Computed values

When an arsenic dopant on a titanium site (AsTi) in cubic perovskite strontium titanium trioxide is calculated with DFT (r2SCAN), the Bader charge on As for defect charge state q = +1 is 2.89 e.

When a chromium dopant on a lanthanum site (CrLa) in hexagonal lanthanum sesquioxide (space group P-3m1, No. 164) (growth conditions chosen to minimise the dopant's formation energy, chemical potentials of -4.63 eV (Cr) and -7.05 eV (La) referenced to the elements) is calculated with r2SCAN with HSE06 band edges (remark: not checked against measurements), the formation energy at the VBM for charge state -3 is 15.15 eV and the defect formation enthalpy with the Fermi energy at midgap is 2.05 eV.

We ran scalar-relativistic PBE0 on a free pair of neutral tellurium and lutetium atoms (spin treatment: unrestricted, state: lowest found) (remark: unlike r2SCAN's) and found that its number of excess majority-spin electrons at a distance of 1 Å is 1.

When gamma-Nb4N3 (space group I4/mmm, No. 139) is calculated with optB88-vdW//rev-vdW-DF2 (remark: not checked against measurements), the ΔHf(298 K) from Nb(s) and N2(g, 1 bar), harmonic approximation is -1.138 eV/atom.

When MoO2 adsorbed on the Si-terminated (112) surface of tetragonal MoSi2 is calculated with optB88-vdW//rev-vdW-DF2 (remark: the same calculation in rev-vdW-DF2 missed its lab check on binding energies), the harmonic-oscillator adsorption free energy at 10 Pa, 200 °C is -4.51 eV, the harmonic-oscillator adsorption free energy at 10 Pa, 300 °C is -4.22 eV and the harmonic-oscillator adsorption free energy at 10 Pa, 400 °C is -3.93 eV.

We ran HSE06 on r2SCAN geometries on an O atom (bonded to 1 In and 3 Zn; to 1 In and 4 Zn without the defect; 3.83 Å from the defect) at interstitial H (charge -1; as H on metal; nearest metals In at 2.0 Å, In at 2.1 Å, Zn at 2.4 Å, Zn at 2.6 Å and Zn at 2.7 Å) in amorphous ternary oxide containing indium and zinc in a mole ratio of 1 to 3 (remark: such values missed their lab check; a learned potential made the glass; usually not the lowest form at this charge) and found that its electric quadrupole coupling constant C_Q of the O-17 nucleus is 2.12 MHz.

We ran a collision-limit estimate on r2SCAN-D4//PBE0-D3(BJ) on the gas-phase reaction BiCl2 → BiCl + Cl (remark: not checked against measurements; spin-orbit coupling is treated only roughly) and found that its upper limit of log10 k∞ (k∞ in s⁻¹) at 200 °C is -14.1, its upper limit of log10 k∞ (k∞ in s⁻¹) at 300 °C is -9.0 and its upper limit of log10 k∞ (k∞ in s⁻¹) at 400 °C is -5.4.

When a Hf atom (bonded to 5 O at 1.98 to 2.25 Å; 2.3 Å from the defect's centre; 2.0 Å into the amorphous HfO2 from the interface) at an O vacancy (charge +2; 3.1 Å into the amorphous HfO2 from the interface) in a stack of amorphous HfO2 film on amorphous Al2O3 is calculated with HSE06 ΔSCF (remark: atoms' shifts narrowly missed their lab check; one small model of the interface; the frozen core made Hf's shifts 21% too large in test molecules), the Hf 4f binding energy shift relative to the average inside the defect-free amorphous HfO2 is 1.25 eV.

When the reaction Cl* + H* → HCl(g) (recombinative desorption) at the two atoms of one dimer (Si-Cl and Si-H) on otherwise clean Si(001)-2×1, calculated in a cell of four dimers (1.18 nm² cell) is calculated with r2SCAN+rVV10 (remark: not checked against measurements), the reaction energy including product desorption is 2.93 eV.

When the band of the antisymmetric C-H stretch of CH2 bonded to C and Si (mixed with the antisymmetric C-H stretch of CH2 bonded to two C; one mode per cell) at the reacting site after the step O-H* + Si(nPr)Cl3 → O-Si(nPr)Cl2* + HCl on α-cristobalite SiO2(101) with 4.9 single silanols per nm² (1.6 nm² cell) is calculated with DFT (PBEsol) (remark: not checked against measurements; the product may have lower forms), the IR intensity per cell with the field normal to the surface is 0.0 km/mol.

We ran rev-vdW-DF2 on r2SCAN+rVV10 geometries on 1T-PtSe2 monolayer, free-standing, with one top-side Se point vacancy and one Mn atom (remark: the same calculation in r2SCAN+rVV10 missed its lab check; the top is a crossing of two electronic states) and found that its ΔETS for atom permeation, referenced to the gas-phase atom is -2.24 eV and its energy of the penetration transition state referenced to the adatom on the pristine sheet is -0.33 eV.

We ran DFT (PBEsol) on Ba3Pb5 (space group Cmcm) (r2SCAN structure, axes b < a < c) and found that its ρλ along the a axis at constant λ is 46.1 ×10⁻¹⁶ Ω m², its resistivity–mean free path product for transport along b, constant-λ approximation is 34.0 ×10⁻¹⁶ Ω m², its (ρ₀λ)_c, constant mean free path is 38.1 ×10⁻¹⁶ Ω m² and its ρ0λ from the directionally averaged conductivity in the constant-mean-free-path approximation is 38.8 ×10⁻¹⁶ Ω m².

We ran scalar-relativistic r2SCAN on a free pair of neutral titanium and thallium atoms (spin treatment: unrestricted, state: lowest found) and found that its S² expectation value at an internuclear distance of 1.3 Å is 8.76, its S² expectation value at an internuclear distance of 1.4 Å is 8.76, its S² expectation value at an internuclear distance of 1.5 Å is 8.76, its S² expectation value at an internuclear distance of 1.6 Å is 8.76, its S² expectation value at an internuclear distance of 1.8 Å is 3.98 and its S² expectation value at an internuclear distance of 2 Å is 8.76.

When the reaction 8 Al(CH3CH(CH2)CH3)3(g) + TaI5(g) → Al3Ta(s) + 5 Al(CH3CH(CH2)CH3)2I(g) + 14 CH3C(CH2)CH3(g) + 7 H2(g) is calculated with rev-vdW-DF2 (remark: this method missed its lab check, putting depositions too far uphill), the electronic contribution to the reaction energy is 6.31 eV, the reaction free energy at 200 °C with each gas at 1 bar is -7.86 eV, the reaction free energy at 300 °C with each gas at 1 bar is -10.39 eV and the reaction free energy at 400 °C with each gas at 1 bar is -12.94 eV.

When the gas-phase reaction TaCl4(OMe) → TaHCl4 + HCHO is calculated with transition-state theory on r2SCAN-D4//PBE0-D3(BJ) (remark: not checked against measurements; the saddle lies below the separated products), the lg(k∞/s⁻¹) at T = 200 °C is -11.8, the lg(k∞/s⁻¹) at T = 300 °C is -7.4 and the lg(k∞/s⁻¹) at T = 400 °C is -4.3.

When H2O adsorbed on a full inhibitor layer of aniline (bound by aniline + OH* → C6H6N* + H2O; 3.9 per nm²) on amorphous Ta2O5 with 4.7 OH per 100 Å² of surface (surface cell area 1.27 nm², p = 10 Pa) is calculated with transition-state theory on HSE06-D3(BJ)//r2SCAN+rVV10 (remark: r2SCAN+rVV10 missed its lab check on layers' densities and losses; one patch of a glass that a learned potential made; the slab has a lower form), the log10 θeq of the intact molecule at 250 °C, neglecting reactions is -4.9.

When an In atom (neighbours O at 2.04, 2.13, 2.14, 2.23 and 2.23 Å; nearest metal Ga at 2.95 Å; 4.39 Å from the defect) at an O vacancy (charge +1; the missing O was bonded to 1 In and 2 Ga; nearest metals Ga at 1.8 Å, Ga at 1.9 Å, In at 2.0 Å, Ga at 3.0 Å and Ga at 3.3 Å) in amorphous ternary oxide containing indium and gallium in a mole ratio of 1 to 2 is calculated with LAK on r2SCAN geometries (remark: not checked against measurements; a learned potential made the glass; the isotropic part lacks core polarization; this form is never the stable one in HSE06), the isotropic hyperfine interaction with the indium-115 nucleus is 143 MHz, the smallest-magnitude principal value of the ¹¹⁵In hyperfine tensor is 141 MHz, the intermediate-magnitude principal value of the ¹¹⁵In hyperfine tensor is 141 MHz and the largest-magnitude principal value of the ¹¹⁵In hyperfine tensor is 147 MHz.

We ran transition-state theory on optB88-vdW//r2SCAN+rVV10 on (cyclopentadienyl)tris(dimethylamido)hafnium adsorbed on a full inhibitor layer of butyl(dimethylamino)dimethylsilane (bound by SiMe2(nBu)(NMe2) + H* → SiC6H15* + C2H7N; 2.5 per nm²), less one molecule per cell, on amorphous HfO2 with 6.7 OH per nm² (1.19 nm² cell) (remark: not checked against measurements; one patch of a glass that a learned potential made; with estimated vibrations) and found that its Arrhenius activation energy Ea,des for desorption of the intact molecule, T = 250 °C is 1.12 eV, its lg(k_des/s⁻¹), molecular desorption, T = 150 °C is 5.7, its lg(k_des/s⁻¹), molecular desorption, T = 250 °C is 8.3 and its lg(k_des/s⁻¹), molecular desorption, T = 350 °C is 10.0.

We ran hybrid DFT (HSE06) on an arsenic dopant on a carbon site (AsC) in monoclinic B4C (tetraboron carbide) (space group Cm, No. 8) (substitutional 2a site bonded to 6 B, mean bond length at the site 1.74 Å, atoms exchanged with the pure elemental phases) (remark: not checked against measurements) and found that its defect formation enthalpy with the Fermi energy at midgap is 2.96 eV, its defect charge state q (EF at midgap) is 1 e, its formation energy at the VBM for charge state +1 is 1.06 eV and its formation energy at the VBM for charge state -1 is 7.30 eV.

When a titanium interstitial (Ti_i) in hexagonal Ti5Si3 (pentatitanium trisilicide) (space group P63/mcm, No. 193) (forcing a single Si atom off its regular site) is calculated with r2SCAN + defect scattering theory (remark: not checked against measurements; only the initial slope, as a whole at.% may add far less; less reliable, as a host atom has left its site), the average residual resistivity per at.% over crystal directions, dilute limit is 119 μΩ cm per at.%, the a-axis residual resistivity per atomic percent in the dilute limit is 151 μΩ cm per at.% and the c-axis residual resistivity per atomic percent in the dilute limit is 54.8 μΩ cm per at.%.

We ran PBE0-D3(BJ)//ωB97X-D3(BJ) on gaseous In(dmae) (name: (2-dimethylaminoethoxo)indium) (remark: not checked against measurements) and found that its IP_vert is 7.59 eV and its adiabatic ionization potential is 7.47 eV.

When Ge:P (Fd-3m, [P] = 2.0×10²⁰ cm⁻³, 0.463% of Ge sites) (periodic dopants in charge state q = 0, undoped lattice parameters from r2SCAN, w/o SOC, CB edge taken as Ec(L)) is calculated with LAK on r2SCAN geometries (remark: the same calculation in HSE06 missed its lab check; the sampled k-points may miss some valleys), the shift of the absorption edge to higher energy in the dopant-free host with the same number of extra electrons in jellium is 0.168 eV, the electron optical mass in the jellium-doped pure host at equal carrier density is 0.151 m₀ and the unscreened plasma frequency of the undoped host with the same number of electrons in a jellium background is 1.36 eV.

When interstitial aluminum (Al_i) in cubic TiN (titanium(III) nitride) (space group Fm-3m, No. 225) is calculated with DFT (r2SCAN) (remark: not checked against measurements), the solution energy of Al relative to bulk Al is 8.18 eV.

When a full inhibitor layer of 3-hexyne (bound by hexyne → C6H9* + ½ H2) on clean W(110) (in-plane cell area 1.48 nm², areal density of 3.4 molecules/nm²) is calculated with rev-vdW-DF2//r2SCAN+rVV10 (remark: r2SCAN+rVV10 missed its lab check on layers' densities and losses), the average reaction energy per molecule is -3.43 eV and the adsorption reaction energy of the weakest-bound molecule in the layer (negative = exothermic) is -2.61 eV.

We ran DFT (r2SCAN) on interstitial platinum (Pt_i) in 4H-carborundum (global-minimum configuration found for each charge state) (remark: not checked against measurements) and found that its lowest principal value of the elastic dipole tensor for q = +1, EF = E_VBM (positive = expansive) is 21.3 eV, its middle of the three eigenvalues of the elastic dipole P, charge state q = +1, Fermi level pinned at the VBM, P > 0 for expansion is 31.1 eV and its P_max(q = +1, EF = E_VBM), largest eigenvalue of the elastic dipole tensor (positive = expansion) is 39.8 eV.

When gaseous MoMeCl (name: chloro(methyl)molybdenum) is calculated with ωB97M-V//ωB97X-D3(BJ), the cation relaxation energy (E_relaxed − E_neutral geometry) is -0.13 eV and the negative-ion energy change on relaxing from the neutral's geometry is -0.60 eV.

We ran optB88-vdW//rev-vdW-DF2 on an adlayer of RuCp on Ru/Si-terminated CsCl-type RuSi(110) (0.97 nm² surface supercell) (remark: not checked against measurements; lies above a mixture of thinner and denser layers in rev-vdW-DF2) and found that its adsorbate formation energy averaged over the layer, 2.1 nm⁻², with chemical potentials set by Ru(s), CH4(g) and H2(g) is 5.41 eV.

We ran RPBE on the jump of one matrix titanium atom into an adjacent vacant titanium site in orthorhombic TiAl2 (space group Cmmm, No. 65) (migration vector (0, -0.31, 0) in lattice coordinates, length 3.78 Å, a < b setting) (remark: not checked against measurements; may depend on the cell's size; another atom leaves its site on the way) and found that its saddle-point energy relative to the initial state is 5.85 eV.

When surface-bound SiCl on the (0001) facet of cobalt (0.85 nm² surface supercell) is calculated with rev-vdW-DF2 (remark: not checked against measurements; lies above a mixture of thinner and denser layers in rev-vdW-DF2), the average formation energy ΔE_form per adsorbed species at 3.5 adsorbates/nm², with gaseous SiH4, HCl and H2 as references is -2.07 eV.

We ran rev-vdW-DF2//r2SCAN+rVV10 on the etch reaction MgF2(s) + 2 pyridine(g) → MgF2(py)2(g) (py = pyridine) of MgF2 bulk (space group P42/mnm) (remark: only r2SCAN+rVV10 has a lab check's verdict) and found that its overall reaction energy per removed atom is 1.42 eV.

When the gas-phase dissociation TaF2Cl3⁻ → TaF2Cl2⁻ + Cl is calculated with ωB97M-V//ωB97X-D3(BJ) (remark: not checked against measurements), the ΔE_diss(0 K) is 4.35 eV.

We ran DFT (r2SCAN) on an O atom (of a hydroxyl; neighbours Ga at 1.87 Å (which has 5 O); H at 0.969 Å; 0.97 Å from the defect) at interstitial H (charge -1; as a hydroxyl; nearest metals Ga at 2.4 Å, Zn at 2.6 Å, In at 3.0 Å, Ga at 3.1 Å and Zn at 3.3 Å) in amorphous 1:3:2 indium-gallium-zinc oxide (remark: such values missed their lab check; a learned potential made the glass; metals trap two of the electrons, and in HSE06 such forms are almost never as stable as charge +1; includes a lasting rearrangement of the glass; the sign means little, as η is near 1) and found that its electric quadrupole coupling constant C_Q of the O-17 nucleus is 7.10 MHz and its EFG asymmetry parameter η is 0.89.